Cu on Si's site near the interface of pseudomorphic Si0.75Ge0.25 on Si(001), 2.0 Å into Si from interface 1, 4-fold Si-coordinated site
functional: r²SCAN
remark: one site in one model
U_eff (q = +1): 0.24 eV
U_eff (q = 0): 0.23 eV
U_eff (q = -1): 0.41 eV